First-principles data

We ran r2SCAN with HSE06 band edges on a chromium-for-germanium substitution (Cr(Ge)) in Cd2GeSiP4 in #82 and found that its number of unpaired electrons (q = +1) is 1, its number of unpaired electrons (q = 0) is 2, its number of unpaired electrons (q = -1) is 3 and its number of unpaired electrons (q = -2) is 4.
When the nitrogen–arsenic complex (N(C)–As(Si)) in 4H-silicon carbide in #186 is calculated with HSE06 (remark: shallow levels aren't counted), the most positive stable charge state is 2 e and the lowest stable charge state q_min is 0 e.
We ran r2SCAN on the (01-12) surface plane of SrCa2V2O8 in #148 (top layer O, then Ca) and found that its outward shift δz of outer O atoms with respect to mid-slab is 0.18 Å.
We ran HSE06 on a vanadium-for-aluminum substitution in Al7BN8 in #8 (site 4b at 0.34 0.24 0.17) and found that its ZPL (e⁻ capture at q = +1) is 2.85 eV, its relaxation energy for electron capture in charge state +1 is 0.87 eV, its average phonon energy ⟨ħω⟩ for electron trapping at a defect of charge +1 is 94 meV, its lower bound on the Huang–Rhys factor S for electron capture in charge state +1 is 9.2, its classical CC-diagram barrier to nonradiative electron trapping by a defect of charge +1 is 1.13 eV and its free-to-bound emission peak (radiative electron capture, initial q = +1) is 1.98 eV.